DFT results

non-crystalline InGaZnO4, In atom (with a share of the trapped electrons; neighbours O at 2.06, 2.33, 2.33 and 2.45 Å; nearest metal Zn at 2.68 Å; 4.58 Å from the defect) at interstitial H (charge -1; as a hydroxyl; nearest metals Zn at 2.1 Å, Ga at 2.4 Å, In at 2.5 Å, Zn at 2.6 Å and Zn at 2.7 Å); r2SCAN (remark: such values missed their lab check, which had only other elements; a learned potential made the glass; metals trap two of the electrons, and in HSE06 such forms are almost never as stable as charge +1; includes a lasting rearrangement of the glass); C_Q (e²qQ/h) of ¹¹⁵In: -359 MHz; EFG tensor asymmetry: 0.43